DFT results

crystal, symmetry, method, theoretical band gap [eV]
Cs2Rb2OAt2, I4/mmm, hybrid DFT (HSE06), 2.02
cesium bromodiiodide (CsI2Br), "Pnma, no. 62", HSEsol, 2.82